When the (201) surface of Bi4SbS7 [Cm] is calculated with r²SCAN+rVV10 (remark: perhaps lowered by a distortion), the surface energy per unit area is 0.27 J/m2.
When the (211) facet of Mn1 Ni4 Zr1 [F-43m] is calculated with r2SCAN meta-GGA, the surface energy per unit area is 2.33 J/m2.